First-principles data

- YGaAl (C2/m): r2SCAN aluminum 3p occupation number per atom 2.1, band center ε_3p − EF of occupied Al states -3.02 eV